rev-vdW-DF2 predicts that Rh(Me-amd)(CO)2 adsorbed on Rh(111) precovered with 23.5 B per nm² (1.57 nm² cell, Me-amd: N,N'-dimethylacetamidinate) (remark: the surface itself rearranges; an adsorbed state may be short-lived; the layer has a lower arrangement that the search missed; the search may have missed a lower arrangement of the layer) has a net Bader charge on the adsorbate of -2.39 e, a work function change on adsorption of -0.85 eV and a highest harmonic wavenumber of the adsorbate of 3060 cm-1.
r2SCAN+rVV10 predicts that Si₂H₆ on clean amorphous InGaZnO₄ (associative (non-dissociative) adsorption at 0.86 nm⁻²) (remark: one small patch, and a learned potential made the glass; at best metastable, as a reacted form is lower in r2SCAN+rVV10; some Bader basins are ill defined) has a net Bader charge on the adsorbate of 0.04 e.
r2SCAN+rVV10 predicts that MeOH adsorbed on fluorinated monoclinic HfO2(001), with 7.6 bridging F per nm² (associative (non-dissociative) adsorption at 0.95 nm⁻²) (remark: one of several forms of this termination; the surface is metastable, as it has a lower form) has a net Bader charge on the adsorbate of 0.06 e and a vacuum level shift on adsorption of -0.64 eV.
r2SCAN+rVV10 gives acetic acid vapor adsorbed on unpassivated Pt(111) (associative (non-dissociative) adsorption at 0.94 nm⁻²) a net Bader charge on the adsorbate of 0.08 e and a work function change on adsorption of -1.12 eV.
r2SCAN+rVV10 predicts that AsH₃ on clean Si(100)-p(2×2) with buckled dimers (associative (non-dissociative) adsorption at 0.85 nm⁻²) (remark: at best metastable, as a reacted form is lower in r2SCAN+rVV10) has a net Bader charge on the adsorbate of 0.07 e and a vacuum level shift on adsorption of -0.75 eV.
rev-vdW-DF2 predicts that CHCHCHCHCHCHCCH adsorbed on the Cu(111) surface has a net Bader charge on the adsorbate of -1.15 e, a work function change on adsorption (one adsorbate per 0.9 nm²) of -1.03 eV and a highest harmonic wavenumber of the adsorbate of 3063 cm-1.
rev-vdW-DF2 gives Mo(NH)F(ads) on β-Mo₂N(001) (Mo/N-term.) a net Bader charge on the adsorbate of -0.69 e, a work function change on adsorption (one adsorbate per 1.08 nm²) of -0.22 eV and a highest harmonic wavenumber of the adsorbate of 3430 cm-1.
r2SCAN+rVV10 gives GaCl₃ on an a-Al₂O₃ surface with an OH density of 7.2 nm⁻² (associative (non-dissociative) adsorption at 0.90 nm⁻²) (remark: one small patch, and a learned potential made the glass; the surface is metastable, as it has a lower form; a bond of the surface opens) a net Bader charge on the adsorbate of -0.12 e and a vacuum level shift on adsorption of 0.89 eV.
r2SCAN+rVV10 predicts that NH₃ on hydroxylated wurtzite-phase ZnO(0001) carrying 5.6 μ-OH groups per nm² (associative (non-dissociative) adsorption at 0.92 nm⁻²) (remark: the slab has an unscreened polarization field; a bond of the surface opens) has a net Bader charge on the adsorbate of 0.10 e and a vacuum level shift on adsorption of 0.97 eV.
rev-vdW-DF2 gives CH₃CH₂C(O)CHCHCHCHCH adsorbed on the Mo(110) surface a net Bader charge on the adsorbate of -2.10 e, a work function change on adsorption (one adsorbate per 1.12 nm²) of -0.70 eV and a highest harmonic wavenumber of the adsorbate of 3046 cm-1.
rev-vdW-DF2 gives SiFN(CH₃)₂/C49-TiSi₂(021) (Si-terminated, a < c < b) a net Bader charge on the adsorbate of -0.40 e, a work function change on adsorption (one adsorbate per 1.36 nm²) of -0.60 eV and a highest harmonic wavenumber of the adsorbate of 3018 cm-1.
r2SCAN+rVV10 predicts that SiH(NMe2)3 adsorbed on hydroxylated anatase TiO2(001), with 4.7 terminal OH per nm² (associative (non-dissociative) adsorption at 0.78 nm⁻²) (remark: the real surface's reconstruction is left out; at best metastable, as a reacted form is lower in r2SCAN+rVV10) has a net Bader charge on the adsorbate of 0.17 e and a vacuum level shift on adsorption of -1.08 eV.